First-principles data

When an O atom (bonded to C, and to Ta of the surface) of intact adsorbed CF3COOH on clean, distorted cubic TaN(100) surface (adsorbed at a surface density of 0.65 × 10¹⁴ per cm²) is calculated with r²SCAN ΔSCF on r²SCAN+rVV10 geometries (remark: its lab check passed, but had no case like this; the thin slab distorts; the surface is metastable, as it has a lower form; the slab is probably too thin, so it may be 0.4 eV off), the BE(O 1s) relative to the Fermi edge with single-line experimental calibration is 531.19 eV.

When a surface O atom (bonded to H and Ti, and to Ga of the adsorbate; donating an H bond to O; 0.1 Å below the adsorbate-free surface's top heavy atom) beside intact adsorbed GaMe3 on hydroxylated (001) face of anatase-phase TiO$_2$ bearing 4.7 terminal OH groups per square nanometer (adsorbed at a surface density of 0.78 × 10¹⁴ per cm²) is calculated with HSE06 ΔSCF on r²SCAN+rVV10 geometries (remark: its lab check passed, but had no case like this; the real surface's full reconstruction is left out), the O 1s binding energy (referenced to the vacuum level of the adsorbate-free surface, calibrated to one measured line) is 536.55 eV and the binding energy offset of the oxygen 1s photoemission peak from the substrate's own peak is 0.80 eV.

We ran PBEsol ΔSCF on r²SCAN+rVV10 geometries on a surface O atom (bonded to H and 2 Al, and to Al of the adsorbate; donating 2 H bonds to O; level with the adsorbate-free surface's top heavy atom; one of 2 alike) beside the adsorbed product of the step O-AlMeCl* + O3 → O-AlCl(OOOMe)* (earlier: AlMe2Cl monomer binds at O-H and loses Me as CH4) on hydroxylated α-Al2O3(0001), with 15.3 bridging OH per nm² (coverage 0.73 per nm²) (remark: its lab check passed, but had no case like this; the product may have lower forms) and found that its O 1s binding energy (referenced to the vacuum level of the adsorbate-free surface, calibrated to one measured line) is 536.44 eV and its binding energy offset of the oxygen 1s photoemission peak from the substrate's own peak is 2.10 eV.

We ran HSE06 ΔSCF on r²SCAN+rVV10 geometries on a surface O atom (bonded to H and 2 Hf, and to Hf of the adsorbate; 0.1 Å above the adsorbate-free surface's top heavy atom) beside intact adsorbed HfCl4 on hydroxylated monoclinic HfO$_2$ (001) facet with 7.6 μ-OH groups per nm² (adsorbed at a surface density of 0.95 × 10¹⁴ per cm²) (remark: its lab check passed, but had no case like this; partly dissociated, with a bond stretched by over 18%) and found that its O 1s binding energy (referenced to the vacuum level of the adsorbate-free surface, calibrated to one measured line) is 537.30 eV and its binding energy offset of the oxygen 1s photoemission peak from the substrate's own peak is 1.99 eV.